LDA (CP2K, on a learned potential's structure, mesh ang: 28, transmission mesh ang: 130) gives a (101̄2) GB in Ru a RA of 0.539 fΩ m².

LDA (SIESTA, on a learned potential's structure, single-ζ) gives a Σ3(111) grain boundary in Cu with C in hole 1, in a 3-fold cell a RA of 0.492 fΩ m².

r²SCAN (our DFT code, on a learned potential's structure, lead ang: 26, mesh ang: 28, transmission mesh ang: 130) predicts that Mo Σ7(123) GB + V_Mo (loose site, 2× cell) has a RA of 0.854 fΩ m².

r²SCAN (our DFT code, on a learned potential's structure, transmission mesh ang: 130) predicts that Mo Σ3(111) with substitutional O at the expanded GB site has a RA of 0.895 fΩ m².

r²SCAN (CP2K, on a learned potential's structure, mesh ang: 28, transmission mesh ang: 130) predicts that a Σ5 (210) coincidence site lattice (CSL) boundary in Cu has a RA of 0.144 fΩ m².

LDA (CP2K, on a learned potential's structure) predicts that a Σ3(112) boundary in tungsten decorated with interstitial H in void 1 and interstitial N in void 3 has a RA of 1.742 fΩ m².

r²SCAN (our DFT code, on a learned potential's structure) gives the Ru(101̄3) GB with C_i at site 1 a RA of 0.387 fΩ m².

r²SCAN (our DFT code, mesh ang: 32, transmission mesh ang: 130) gives a Σ = 9 (221) CSL boundary in cobalt with the atom at the expanded site replaced by fluorine a RA of 1.038 fΩ m².

r²SCAN (CP2K, on a learned potential's structure, mesh ang: 28, transmission mesh ang: 130) predicts that the O-decorated Ru (101̄2) grain boundary (interstitial site 1 + loose substitutional site) has a RA of 0.723 fΩ m².

LDA (CP2K, on a learned potential's structure) gives a Σ5(310) grain boundary in Ir with C in hole 1 and C in hole 2 a RA of 1.087 fΩ m².

LDA (CP2K, on a learned potential's structure) gives a Σ27(115) grain boundary in Cu with S at interstitial site 1 a RA of 0.624 fΩ m².

r²SCAN (our DFT code, on a learned potential's structure) predicts that a Σ5(210) grain boundary in Mo with O in hole 1 and S in hole 2 and its roomy atom taken out, in a 2-fold cell has a RA of 1.157 fΩ m².

LDA (CP2K, on a learned potential's structure, mesh ang: 28, transmission mesh ang: 130) predicts that a (101̄4) GB in Ru with interstitial O at site 1 and with C and S substituting for Ru at the expanded and compressed sites, respectively has a RA of 0.918 fΩ m².

r²SCAN (CP2K, on a learned potential's structure, f shell: True, mesh ang: 28, transmission mesh ang: 130) gives a Σ11(332) grain boundary in W with B in hole 2 and N in hole 3 and Si for its roomy atom a RA of 2.037 fΩ m².

r²SCAN (CP2K, on a learned potential's structure, mesh ang: 28, transmission mesh ang: 130) predicts that a Σ5(310) grain boundary in Cu, second form, with O in hole 1 has a RA of 0.78 fΩ m².

r²SCAN (CP2K, on a learned potential's structure, mesh ang: 28, transmission mesh ang: 130) gives the Rh Σ19(331) GB with interstitial O at site 1 a RA of 0.594 fΩ m².

r²SCAN (CP2K, on a learned potential's structure, mesh ang: 28, transmission mesh ang: 130) gives a Σ27(552) grain boundary in Mo with S at interstitial site 1 a RA of 0.842 fΩ m².

LDA (CP2K, on a learned potential's structure) gives a Σ7(123) grain boundary in Ir, second form, with Si in hole 3 a RA of 0.759 fΩ m².

r²SCAN (our DFT code) predicts that the N-doped Co Σ17(223) grain boundary (interstitial site 1) has a RA of 0.914 fΩ m².

LDA (CP2K, on a learned potential's structure, mesh ang: 28, transmission mesh ang: 130) gives the Rh Σ11(113) GB with B and H co-segregated to interstitial sites 1 and 2 respectively a RA of 0.438 fΩ m².

r²SCAN (CP2K, on a learned potential's structure, mesh ang: 28, transmission mesh ang: 130) gives a Σ9(114) CSL boundary in W with Cl inserted interstitially at site 2 a RA of 1.719 fΩ m².

LDA (SIESTA, on a learned potential's structure, single-ζ) gives a Σ9(114) grain boundary in Mo with S in hole 1 and C in hole 3 and S for its tight atom a RA of 1.514 fΩ m².